r2SCANh gives cubic Ag3Se4Ta in P-43m a formation enthalpy of -0.5 eV/atom.
Boltzmann equation in r2SCAN+U gives tetragonal chromium orthoniobate in I41md (temperature: 600) an average phonon linewidth-to-frequency ratio at 600 K from the Boltzmann transport equation with r2SCAN+U of 4.89 % and an off-diagonal share of the phonon thermal conductivity at 600 K in an r2SCAN+U BTE calculation of 17.28 %.
r2SCAN predicts that tetragonal Er2H6Ni in I4/mmm (remark: 4f moments left out) has a total magnetic moment per atom of 0.0 μB per atom.
r2SCAN+rVV10 predicts that tetragonal Cd2ClP in I-42d has a calculated minimum vertical gap between the valence and conduction bands of 1.50 eV.
a thermal average over PBEsol's bands (fitted to HSE06's, with spin-orbit coupling) predicts that chalcopyrite BCuS2 (carriers: holes) has a m*h,cond (HSE06 bands) of 0.841 mₑ.
r2SCAN+DMFT at 600 K predicts that tetragonal silver(II) chloride in I41/amd (double counting: following, kelvin: 600) has a DMFT magnetic-ion character of the band-edge states (lesser of the two edge values, 0 if there is no gap or a broad band defines it) of 0.00 %.
Meep, on r2SCAN with the gap of G0W0@r2SCAN predicts that cubic O8SiSn6 in F-43m (gap: G0W0, wavelength: 248, period: 100, width: 30, height: 150) has a polarization extinction ratio (PER) of the wire grid at 248 nm of 26.4 dB and a wire grid polarizer transmission (248 nm) of 45 %.
r2SCAN gives the (10-13) surface of Ir2B3 in P63/mmc a surface energy of 1.8 J/m2.
r2SCAN, of the electrons alone, at long wavelengths gives monoclinic GeO6Si2 in C2 a birefringence Δn of 0.010 and an index of refraction (n) of 1.600.
r2SCAN gives Cu3GaTe4 in Pmn21 a total magnetic moment per atom of 0.0 μB per atom.
r2SCAN, quasi-harmonic to first order gives orthorhombic ordered Na0.5Li0.5N in Pnma a mean linear thermal expansion coefficient at 300 K from r2SCAN of 29.8 ×10⁻⁶ K⁻¹, a mode-averaged Grüneisen parameter at 300 K calculated with the r²SCAN functional of 1.44 and a constant-volume thermal pressure coefficient at 300 K from the r2SCAN functional of 4.19 MPa/K.
r2SCAN+rVV10 predicts that triclinic B11Be5FLa4O27 in P1 has a shear modulus of 121 GPa and a Young's modulus E of 296 GPa.